Calculations on the band of the bend of OH bonded to Hf and Si (mixed with the Si-O stretch of OH bonded to Si; bend of OH bonded to Si; the higher in wavenumber of 2 such; 2 modes per cell) at the reacting site before the step Hf-O-H* + GaMe3 → Hf-O-GaMe2* + CH4 (earlier: HfCl4 binds at O-H and loses Cl as HCl, then H2O replaces the grafted group's Cl with OH, releasing HCl (three times)) on (101) surface of α-cristobalite SiO$_2$ with 4.9 Q³ silanols/nm² (1.6 nm² supercell) with DFT (PBEsol) (remark: not checked against measurements) yield an IR intensity per cell with the field normal to the surface of 230 km/mol.